Computed values

According to DFT (PBEsol), the (001) surface plane of Pt₂AuAg₈ [C2/m] (18.3-Å-thick slab) has an electron work function of 4.59 eV.
At the DFT-LDA level, a neutral Mg vacancy (6-fold site) in SrMg5Bi4 [P-3m1] (40-atom cell, from the pure elements) (remark: doubtful: it includes the strain energy of another functional's geometry) shows a defect formation energy of 1.51 eV.
At the BLYP level, In_{Y} in Y₂MnS₄ [I4₁/amd] (on 1 of 8 sublattice sites) shows a cell spin magnetic moment of 20 μB and a largest atomic spin magnetic moment of 4.258 μB.
At the HSE06 hybrid DFT level, Pb_{Ta} (next to 5 As, 3 P and 3 Ta) in Ta₃MoAs₄P₄ [Cm] (on 1 of 9 sublattice sites) shows a density of electronic states g(E) within roughly 0.4 eV on either side of the Fermi level of 0.268 states/eV per atom.
According to HSE06 hybrid DFT, W_{Hf} (site 2 of 4) in Hf₇TiC₈ [R3̄m] (on 1 of 21 sublattice sites) has a density of electronic states g(E) within roughly 0.4 eV on either side of the Fermi level of 0.128 states/eV per atom.
At the r2SCAN meta-GGA level, Bi_{Sb} (site 2 of 2) in B₅P₂AsSb₂ [R3m] (on 1 of 6 sublattice sites) shows a substitution energy E_sub of 1.28 eV.
According to MVS, CaPtAuAl₂ [P4/nmm] has a theoretical bandgap of 0.00 eV.
According to SCAN+rVV10, V_{O}⁰ (4-fold site) in Sr₂ScSbO₆ [C2/m] (simulation box of 30 atoms) has a theoretical widest gap in the density of states around E_F of 2.897 eV and a theoretical gap between the highest occupied and lowest unoccupied levels of 2.897 eV.